First-principles data

zinc-blende GeSi, temperature: 300, mass of: Si, mass: 72.6
functional: Boltzmann equation in r2SCAN+rVV10, with Si's mass set to 72.6
orientation-averaged phonon thermal conductivity at 300 K from the Boltzmann transport equation using r²SCAN and a modified mass for one element: 79.36 W/(m·K)
phonon thermal conductivity κ_ph in the highest-κ direction at 300 K, from the Boltzmann equation with r2SCAN and a modified mass for one element: 79.36 W/(m·K)
lattice thermal conductivity along the least conductive direction at 300 K (BTE, r2SCAN, one element's atomic mass modified): 79.36 W/(m·K)
κ_lat anisotropy ratio (max/min) at 300 K from the r2SCAN phonon BTE with mass substitution on a single element: 1.00
r2SCAN BTE isotope-pure κ_ph at T = 300 K, averaged over directions, with one element assigned a different mass: 87.81 W/(m·K)
mean relative phonon linewidth at 300 K (BTE, r2SCAN, one element's mass changed): 0.40 %

ZnGaAsTe [R3m], (01-15) surface
functional: r2SCAN+rVV10
remark: may be polar
surface energy σ: 0.76 J/m²

rhombohedral BaMg2Sb2O8 [R-3]
functional: r²SCAN
calculated density: 4.99 g/cc
ΔE vs. competing phases: 170 meV/atom
atomisation energy per atom: 4.74 eV atom⁻¹

cubic Nb6RhPd [Pm-3], (211) surface
functional: r²SCAN
WF: 3.93 eV

rhombohedral BiCdO3 [R3]
functional: r²SCAN
net magnetization: 0.00 μ_B/atom

hexagonal HfVP [P-62m]
functional: r²SCAN
B_0: 180 GPa

Ag3Al [P63/mmc], (10-10) surface
functional: r²SCAN
surface energy σ: 0.90 J/m²

MgAl2O4 spinel, gap: HSE06, wavelength: 589, thickness: 500
functional: r2SCAN with independent particles and HSE06's gap
polarization-dependent absorption edge shift: 0.00 eV
optical absorption coefficient α at 589 nm: 0.00 per μm
photovoltaic efficiency limit for an absorber thickness of 500 nm: 0.0 %
high-frequency dielectric constant ε_∞ in the independent-particle approximation: 2.77
Abbe number: 82.2
measured: electronic permittivity = 2.96 (square of refractive index)

monoclinic ZrSnO4 [P2/c], (111) surface
functional: r2SCAN+rVV10
valence band maximum below the vacuum level: 7.22 eV

rhombohedral TiNb3O6 [R-3]
functional: HSE06
phonon thermal conductivity along a at 300 K from the BTE with HSE06 force constants: 11.98 W/(m·K)
lattice thermal conductivity κ_b at 300 K from HSE06 BTE calculations: 11.98 W/(m·K)
HSE06 lattice thermal conductivity κ_lat in the c direction at 300 K from the phonon Boltzmann equation: 13.72 W/(m·K)
Λ_50 at 300 K (phonon BTE, HSE06): 108.3 nm
average isotopically pure lattice thermal conductivity at 300 K (BTE, HSE06): 12.57 W/(m·K)
HSE06-BTE ratio of four-phonon to total scattering for heat-conducting modes at T = 300 K: 2.5 %

monoclinic Ba2Pb3O8 [C2/m]
functional: r²SCAN
atomic volume: 17.8 Å^3/atom

rock-salt MgSe
functional: r²SCAN
κ_L along a at 300 K (BTE, r2SCAN): 10.75 W/(m·K)
phonon thermal conductivity along b at 300 K from r²SCAN Boltzmann transport calculations: 10.75 W/(m·K)
r2SCAN BTE lattice thermal conductivity along c at 300 K: 10.75 W/(m·K)
phonon mean free path at 50% cumulative lattice thermal conductivity at 300 K (BTE, r2SCAN): 86.9 nm
isotopically pure average lattice thermal conductivity at 300 K (r2SCAN, BTE): 11.12 W/(m·K)
τ_4ph⁻¹/τ_tot⁻¹ for heat-carrying modes (r2SCAN-BTE, T = 300 K): 20.4 %